Q: What does hybrid DFT (HSE06) give for interstitial H near the interface of HfO2/SiO2 on Si0.75Ge0.25(001) strained to Si (6.6 Å into the Si0.75Ge0.25 from interface 4, the lower (001) face of Si0.75Ge0.25 against SiO2, bonded to 2 Si at charge +1, bonded to 1 Si at charge -1) (remark: one site in one model; this method missed its lab check)?
A: The transition level above valence band of Si0.75Ge0.25 (+1/-1) is 0.50 eV, the transition level below conduction band of Si0.75Ge0.25 (+1/-1) is 0.41 eV, the transition level above valence band of amorphous HfO2 (+1/-1) is 3.98 eV, the transition level below conduction band of amorphous HfO2 (+1/-1) is 1.57 eV, the transition level above valence band of amorphous SiO2 (+1/-1) is 4.55 eV and the transition level below conduction band of amorphous SiO2 (+1/-1) is 2.92 eV.

Q: What does HSE06 on r2SCAN geometries give for a Zn atom (neighbours O at 1.98, 2.00 and 2.06 Å; H at 1.67 Å; nearest metal Zn at 2.88 Å; 1.67 Å from the defect) at an O vacancy holding one H (charge -1; as H on metal; the missing O was bonded to 1 Ga and 2 Zn; nearest metals Zn at 1.8 Å, Zn at 2.1 Å, Zn at 2.7 Å, Zn at 2.7 Å and Ga at 2.9 Å) in amorphous Ga-Zn oxide (Ga:Zn = 1:5) (remark: such values missed their lab check; a learned potential made the glass; metals trap two of the electrons, and in HSE06 such forms are almost never as stable as charge +1)?
A: The quadrupole coupling C_Q of ⁶⁷Zn is 11.2 MHz and the field-gradient asymmetry η is 0.69.

Q: What does HSE06 (partly with r2SCAN force constants) + T-matrix and Boltzmann transport give for an iron atom occupying a germanium lattice site (FeGe) in zinc-blende Ge0.5Si0.5 (ordered model, q = -1, S = 1/2, without phonon-carrier scattering, n_def = 1×10²⁰ cm⁻³) (remark: the same calculation in r2SCAN missed its lab check on dopants that give free carriers; leaves out scattering by the defect's spin or reorientation; rough, as its electronic state depends on the k-points; the real, disordered material conducts heat much less well)?
A: The mean phonon-defect scattering rate from the force-constant change alone (0.5 THz) is 0.79 ns⁻¹, the mean phonon-defect scattering rate from the force-constant change alone (1 THz) is 40 ns⁻¹, the mean phonon-defect scattering rate from the force-constant change alone (1.5 THz) is 460 ns⁻¹, the mean phonon-defect scattering rate from the force-constant change alone (2 THz) is 78 ns⁻¹, the mean phonon-defect scattering rate from the force-constant change alone (3 THz) is 72 ns⁻¹ and the mean phonon-defect scattering rate from the force-constant change alone (4 THz) is 65 ns⁻¹.

Q: What does r2SCAN+rVV10 give for wurtzite Al0.67Sc0.33N alloyed with Mg and Hf at 8.33% and 8.33% of the cation sites, respectively (fully relaxed Al24Sc16Hf4Mg4N48 supercell, one special quasi-random structure)?
A: The volume per cation site is 23.96 Å³, the c/a ratio is 1.466 and the mean internal parameter u is 0.4092.

Task: estimate the DFT (r2SCAN) result for an oxygen–silicon divacancy (VO–VSi) in zircon-type ZrSiO4 (charge -2, atom: O with 2 Zr at 1.92 to 2.02 Å, 1.7 Å from the defect).
Answer: Bader charge of O (ground state) -1.18 e and change in the Bader charge of O (from the perfect crystal) 0.30 e

Task: estimate the r2SCAN with a full core hole result for an O atom (of a hydroxyl; neighbours Ga at 1.92 Å (which has 4 O), Zn at 2.04 Å (4 O), In at 2.47 Å (6 O); H at 1.002 Å; 1.0 Å from the defect) at interstitial H (charge +1; as a hydroxyl; nearest metals Zn at 2.2 Å, Ga at 2.4 Å, In at 2.5 Å, In at 2.8 Å and In at 2.9 Å) in a-InGaZnO (In:Ga:Zn = 5:1:3) (convolved with a 1 eV broadening function, energies calibrated on the observed peak of ZnO) (remark: such values missed their lab check; a learned potential made the glass).
Answer: onset of the O K-edge absorption (where the cross-section reaches 0.25 Mb) 533.89 eV, centroid of the O K-edge absorption (over 528 to 548 eV) 539.52 eV and peak energy of the O K-edge absorption (the only peak) 537.8 eV

Q: What does HSE06 (partly with r2SCAN force constants) + T-matrix and Boltzmann transport give for Sn on Al's site in α-Al2O3 (R-3c) (charge +1, no free-carrier scattering, averaged over directions) (remark: the same calculation in r2SCAN missed its lab check on dopants that give free carriers; the defect's scattering is probably a little low)?
A: The threshold defect concentration (lowering the lattice thermal conductivity at 300 K by 10%) is 2.6e+19 cm⁻³ and the threshold defect concentration (lowering the lattice thermal conductivity at 300 K by 50%) is 4.7e+20 cm⁻³.

Task: estimate the one-shot HSE06 on r2SCAN+rVV10 orbitals and geometries result for a freestanding (11-20)-oriented film of wurtzite GaN (P63mc, 10 cation layers thick) (1 HF adsorbed on each surface per 29 Å² cell) (remark: not checked against measurements; sensitive to the arrangement of H; the k-mesh can miss a band edge).
Answer: electron affinity (from the bulk band edge, mean of both faces) 4.41 eV

Q: What does PBEsol on r2SCAN geometries give for a single interstitial Mg atom in a-GeO2 (charge state +2, averaged over cells) (remark: not checked against measurements; a learned potential made the glass)?
A: The barrier to migrate 10 Å from its lowest site is 1.28 eV.

Q: What does binary-encounter-Bethe (BEB) theory on Hartree-Fock orbitals with an ωB97M-V threshold give for gaseous MoF2Cl (name: chlorodifluoromolybdenum) (remark: not checked against measurements; Hartree-Fock's electronic state may differ from DFT's)?
A: The total electron-impact ionization cross section at 70 eV is 8.49 Å², the total electron-impact ionization cross section at 100 eV is 8.68 Å², the total electron-impact ionization cross section at 200 eV is 7.44 Å², the total electron-impact ionization cross section at 500 eV is 4.67 Å² and the total electron-impact ionization cross section at 1000 eV is 2.92 Å².

Task: estimate the HSE06 (relaxed in HSE06) result for F-doped amorphous In-Zn-O (one F_O, In:Zn = 1:1) (per-site values, averaged) (remark: a learned potential made the glass; not checked against measurements; some sites trap no further electrons; some of its traps are shallow in r2SCAN, and may ionise in a larger cell).
Answer: transition level below conduction band (+1/-1) -1.09 eV

Q: What does optB88-vdW//rev-vdW-DF2 give for the reaction N2H4* → NH2NH* + H* on Mo(110) precovered with 10.7 O per nm² (1.12 nm² cell) (remark: the same calculation in rev-vdW-DF2 missed its lab check on clean surfaces' barriers; the layer has a lower arrangement that the search missed; the barrier may be too high, as the path starts above the reactants' lowest state)?
A: The activation barrier from the adsorbed reactant is 1.11 eV and the energy of the transition state less that on the clean surface, both relative to the gas is 0.24 eV.

Task: estimate the B2GP-PLYP-D3(BJ)//ωB97X-D3(BJ) result for dissociative ionization of gaseous AsCl3 into AsCl2 + Cl⁺ + 2 e⁻ by electron impact (remark: not checked against measurements).
Answer: thermochemical threshold energy at 0 K 15.99 eV

Q: What does DFT (LDA) give for SrTiO3 crystallized in a perovskite lattice ((001) film at +1% biaxial strain, space group Ima2, pseudocubic axes a ≤ b, single domain at 0 K and fixed strain) (remark: the same calculation in r2SCAN+rVV10 missed its lab check; the cell is polar, so this may be a frozen ferroelectric's response; its symmetry isn't settled; omits the quantum motion that keeps real SrTiO3 non-polar)?
A: The lowest principal static permittivity is 115, the middle principal static permittivity is 172 and the highest principal static permittivity is 494.

Task: estimate the DFT (r2SCAN) result for sulfur trapped by the aluminum vacancy in AlCo (Pm-3m) (sulfur with 8 Co and 6 Al in its coordination shell) (remark: run without spin, though r2SCAN would give the crystal moments; rough, from a coarse k-mesh).
Answer: relaxation volume -0.8 Å³

Q: What does DFT (r2SCAN) give for Th solute atom at the [001] symmetric tilt Σ5 (310) grain boundary in face-centred cubic Ir (replacing Ir at the most compressed boundary site, coverage of one solute atom per 0.94 nm²) (remark: this method missed its lab check)?
A: The segregation energy from a substitutional site in bulk Ir (negative if bound) is -0.84 eV.